First-principles data

ordered Ga₀.₂Al₀.₈As (No. 82) was studied in r²SCAN+rVV10, where its net spin moment equals 0.00 Bohr magnetons per atom.
Li1 Rh1 Ru1 W1 (No. 216) was studied in HSE06, where its net spin moment equals 0.00 Bohr magnetons per atom.
Within r²SCAN+rVV10, Be1 Br3 Cs1 (No. 160) is found to have a net spin moment of 0.00 Bohr magnetons per atom.
Within r2SCAN, Mg2 N3 V1 (No. 12) is found to have a net spin moment of 0.00 Bohr magnetons per atom.
Within PBEsol, Mg2HfZr3N6 (C2) is found to have a net spin moment of 0.00 Bohr magnetons per atom.
Within HSE06, ordered Mg₀.₇₅Hg₀.₂₅S (No. 215) is found to have a net spin moment of 0.00 Bohr magnetons per atom.
Within r²SCAN+D4, NbMoSi4P8 (Pm) is found to have a net spin moment of 0.00 Bohr magnetons per atom.
Within r2SCAN, HfTi3OsIr3Sb4 (R3m) is found to have a net spin moment of 0.00 Bohr magnetons per atom.